Calculated properties

| Formula | Space group | System | Theory | Remark | Result |
|---|---|---|---|---|---|
| orthorhombic MnFe2Co2(001) surface | No. 71 | 12.3 Å film | DFT (PBEsol) | doubtful | work function 4.41 eV |
| orthorhombic SnC2SiO8 | No. 44 | - | DFT (PBEsol) | - | volumetric mass density 3.594 g/cm^3; nearest-neighbor distance averaged over all atoms 1.430 Å; lattice parameter along the a axis 5.801 Å; lattice parameter b 6.175 Å; c 7.708 Å; average distance d_avg from C to the 6 nearest atoms 2.207 Å |
| orthorhombic In2B3N5 | No. 44 | C_{N} (site 1 of 3), 20% C | DFT (r2SCAN) | - | lattice parameter along the a axis 2.835 Å; lattice parameter b 14.26 Å; c 4.526 Å; average distance from the dopant site to its 3 nearest neighbors 1.770 Å; change in average atomic volume 1.585 % |
| rhombohedral Hf2Zr2CN3(11-20) surface | No. 160 | 8.1 Å film | DFT (PBE) | - | density of electronic states g(E) within roughly 0.2 eV on either side of the Fermi level 0.414 states/eV per atom |